A V_Te⁰ center (site 1 of 2) in trigonal ordered In0.5Ga0.5Se0.75Te0.25 (space group P3m1) (48-atom cell, chemical potentials of the pure elements) was studied in r²SCAN+rVV10, where its defect formation enthalpy ΔHf equals 2.56 eV.
The (001) surface of Ba3Si2As4 (space group C2/c) (6.5 Å film) was studied in HSE06, where its calculated Eg equals 1.37 eV.
A V_Zn⁰ center (site 2 of 3) in monoclinic Cd3S2Se4Zn3 (space group Pm) (24-atom cell, chemical potentials of the pure elements) was studied in HSE06 (remark: doubtful: it includes the strain energy of another functional's geometry), where its defect formation enthalpy ΔHf equals 4.56 eV.
A V_Hf⁰ center in tetragonal GaHfRh2 (space group I4/mmm) (32-atom cell, chemical potentials of the pure elements) was studied in PET-OMat-S (machine-learned potential), where its defect formation enthalpy ΔHf equals 3.26 eV.
A neutral Bi-on-Sb antisite in Ag4BiSb (space group F-43m) (48-atom cell) was studied in mBEEF (remark: doubtful), where its electronic DOS in a window of about ±0.4 eV centered on the Fermi energy equals 0.390 states/eV per atom.
Within HSE06, a Ti_Sc center (next to 3 As, 3 Ga and 2 Sc) in hexagonal As3Ga3Sc10 (space group P-62m) (10% Ti-doped) (remark: doubtful: the average over energy may be far from the value at the Fermi level itself, and can even change the other way) is found to have an electronic DOS in a window of about ±0.4 eV centered on the Fermi energy of 0.477 states/eV per atom.
Within r2SCAN, Ge2C3 (space group Cm) is found to have a calculated Eg of 0.71 eV.
Within PET-OMAD-S (machine-learned potential), a neutral Nb vacancy in Nb2CSb (space group R-3m) (28-atom cell, from the pure elements) is found to have a defect formation enthalpy ΔHf of 2.72 eV.